Pa2YS3 (I4/mmm, No. 139)
functional: r2SCAN
nearest neighbours (Y–S): 2.71 Å
nearest neighbours (Pa–S): 2.75 Å

PdSc3Si2 (Pnma, No. 62)
functional: r2SCAN
nearest neighbours (Pd–Si): 2.48 Å
nearest neighbours (Sc–Pd): 2.71 Å
nearest neighbours (Sc–Si): 2.74 Å

Ta2NbSe4 (C2/m)
functional: r2SCAN
nearest neighbours (Ta–Se): 2.57 Å
nearest neighbours (Nb–Se): 2.63 Å

Cs4Au7Sn2 (R-3m)
functional: r2SCAN
nearest neighbours (Au–Sn): 2.65 Å
nearest neighbours (Au–Au): 2.78 Å
nearest neighbours (Cs–Au): 3.64 Å

Mn5S8 (F-43m, No. 216)
functional: r2SCAN
nearest neighbours (Mn–S): 2.34 Å

NpInTl2Br8 (P2/m, No. 10)
functional: r²SCAN+U
nearest neighbours (In–Br): 2.57 Å
nearest neighbours (Np–Br): 2.89 Å
nearest neighbours (Tl–Br): 3.20 Å

AcPO (Cmcm, No. 63)
functional: r2SCAN
nearest neighbours (P–P): 2.29 Å
nearest neighbours (Ac–O): 2.45 Å

PdNi2Mn (P4/mmm, No. 123)
functional: r2SCAN
nearest neighbours (Mn–Ni): 2.60 Å
nearest neighbours (Ni–Pd): 2.60 Å

AlIrTi2 (F-43m, No. 216)
functional: r2SCAN
nearest neighbours (Ti–Al): 2.69 Å
nearest neighbours (Ti–Ir): 2.69 Å
nearest neighbours (Ti–Ti): 2.69 Å

Co3Fe5 (Pmmm, No. 47)
functional: r2SCAN
nearest neighbours (Fe–Co): 2.45 Å
nearest neighbours (Fe–Fe): 2.46 Å

AgZnInF6 (P-31c)
functional: r2SCAN
nearest neighbours (Zn–F): 2.04 Å
nearest neighbours (In–F): 2.09 Å
nearest neighbours (Ag–F): 2.47 Å

Heusler GaTiNi2 (Fm-3m, No. 225)
functional: r2SCAN
nearest neighbours (Ni–Ga): 2.53 Å
nearest neighbours (Ni–Ti): 2.53 Å

Pd3Y2Sr (P4/mmm, No. 123)
functional: r2SCAN
nearest neighbours (Y–Pd): 2.93 Å
nearest neighbours (Sr–Pd): 3.33 Å

C27H18Br2 (C2, No. 5)
functional: r²SCAN+rVV10
nearest neighbours (C–H): 1.08 Å
nearest neighbours (C–C): 1.31 Å
nearest neighbours (C–Br): 1.90 Å

Mn4Tb2Ba2O11 (Ibam, No. 72)
functional: r²SCAN+U
nearest neighbours (Mn–O): 1.89 Å
nearest neighbours (Tb–O): 2.32 Å
nearest neighbours (Ba–O): 2.77 Å

Cu4Y8SrBa3O20 (Pm, No. 6)
functional: r²SCAN+U
nearest neighbours (Cu–O): 1.97 Å
nearest neighbours (Y–O): 2.27 Å
nearest neighbours (Sr–O): 2.52 Å
nearest neighbours (Ba–O): 2.56 Å

Zn6AgFe (P4/mmm, No. 123)
functional: r2SCAN
nearest neighbours (Fe–Zn): 2.64 Å
nearest neighbours (Zn–Zn): 2.64 Å
nearest neighbours (Ag–Zn): 2.71 Å

RaAuO2 (C2/m)
functional: r2SCAN
nearest neighbours (Au–O): 2.02 Å
nearest neighbours (Ra–O): 2.78 Å

OsVLiGe (F-43m, No. 216)
functional: r2SCAN
nearest neighbours (Li–Ge): 2.57 Å
nearest neighbours (Li–V): 2.57 Å
nearest neighbours (V–Os): 2.57 Å

BaGa2I8 (C2/m)
functional: r²SCAN+rVV10
nearest neighbours (Ga–I): 2.55 Å
nearest neighbours (Ba–I): 3.44 Å

AuRh2Mg3Y3 (P-62m, No. 189)
functional: r2SCAN
nearest neighbours (Mg–Au): 2.74 Å
nearest neighbours (Mg–Rh): 2.82 Å
nearest neighbours (Y–Rh): 3.00 Å

RhEuSi3 (I4mm, No. 107)
functional: r2SCAN
nearest neighbours (Rh–Si): 2.36 Å
nearest neighbours (Eu–Si): 3.09 Å

W3V2 (P-1, No. 2)
functional: r2SCAN
nearest neighbours (V–V): 2.66 Å
nearest neighbours (V–W): 2.66 Å
nearest neighbours (W–W): 2.67 Å

Cs2K4Cu2O5 (C2)
functional: r²SCAN+U
nearest neighbours (Cu–O): 1.84 Å
nearest neighbours (K–O): 2.58 Å
nearest neighbours (Cs–O): 3.04 Å

LaYPdZn (Amm2)
functional: r2SCAN
nearest neighbours (Pd–Zn): 2.78 Å
nearest neighbours (Y–Zn): 2.99 Å
nearest neighbours (La–Pd): 3.04 Å

Ti5Si (Cmmm)
functional: r2SCAN
nearest neighbours (Ti–Si): 2.73 Å
nearest neighbours (Ti–Ti): 2.73 Å

RhCoSc2 (P4/mmm, No. 123)
functional: r2SCAN
nearest neighbours (Sc–Co): 2.76 Å
nearest neighbours (Sc–Rh): 2.76 Å

NpCe2K3N6 (C2/m, No. 12)
functional: r2SCAN
nearest neighbours (Np–N): 2.13 Å
nearest neighbours (Ce–N): 2.39 Å
nearest neighbours (K–N): 2.90 Å

RuTiF6 (R-3, No. 148)
functional: r²SCAN+U
nearest neighbours (Ti–F): 1.89 Å
nearest neighbours (Ru–F): 2.05 Å

CrNi14Sb (P4/mmm)
functional: r2SCAN
nearest neighbours (Ni–Ni): 2.44 Å
nearest neighbours (Cr–Ni): 2.52 Å
nearest neighbours (Ni–Sb): 2.52 Å

CuNi (P6_3/mmc, No. 194)
functional: r2SCAN
nearest neighbours (Cu–Cu): 2.48 Å
nearest neighbours (Ni–Ni): 2.48 Å

Hf3Mn2Co7 (R-3m)
functional: r2SCAN
nearest neighbours (Co–Co): 2.37 Å
nearest neighbours (Mn–Co): 2.45 Å
nearest neighbours (Hf–Co): 2.78 Å
nearest neighbours (Hf–Mn): 2.84 Å